DFT results

In2ZrCl6 (space group C2/m), (001) slab, film thickness 11.5 Å by r2SCAN meta-GGA → EA 4.11 eV
Co3Pt4Ni2, slab model of the (100) surface, approximately 8 Å thick, indexed in the ordered unit cell, with Pd on the outermost Pt sites by GGA-PBEsol → theoretical band-gap energy 0.00 eV
K2LaO6At (space group Fm-3m) by GGA-PBEsol → E_form -1.73 eV/atom
CsTaI6 (space group C2/c), neutral iodine-site vacancy (V_I) (site 1 of 3), cell size N_atoms = 32 by r2SCAN meta-GGA → theoretical largest energy gap near the Fermi level 1.134 eV, theoretical HOMO-LUMO energy gap ΔEHL 0.092 eV
SrZnSi (space group P63/mmc), (11-20) slab, film thickness 6.4 Å by HSE06 hybrid DFT (remark: doubtful: it includes the strain energy of another functional's geometry) → surface energy per unit area 1.07 J/m²
double perovskite barium calcium tungstate (space group Fm-3m), (110) slab, film thickness 8.9 Å by HSE06 hybrid DFT → EA 2.43 eV
BaSn5Te6 (space group C2/m), neutral tin-site vacancy (V_Sn) (site 1 of 3), 36-atom supercell, elemental reference states by r2SCAN meta-GGA (remark: doubtful) → formation energy E_f 0.86 eV
rock-salt CaO (space group Fm-3m), As substituting for O, 1 in 16 by DD-PBE0 → theoretical largest energy gap near the Fermi level 3.643 eV, theoretical HOMO-LUMO energy gap ΔEHL 0.000 eV, net μ_spin per cell 1 μ_B, maximum spin magnetic moment on a single atom 0.377 μ_B; vs experiment: undoped CaO (rocksalt, Fm-3m): band gap = 6.9 eV